DFT (LDA) gives Pb2AlTaO6 in P4/mmm (ordered P4/mmm structure with 33% unlike-atom pairs) a cell volume per atom of 11.8 Å³ per atom.
PET-OMat-S (machine-learned potential) gives Ru8Ga in I4/mmm a cell volume per atom of 14.0 Å³ per atom.
DFT-PBEsol gives Ta3W2Mo3 in Immm ([010] axis strained uniaxially by +2.4%) a cell volume per atom of 16.3 Å³ per atom.
DFT (LDA) predicts that Fe4CoAl2 in R-3m (external pressure of 4 GPa) has a cell volume per atom of 10.6 Å³ per atom.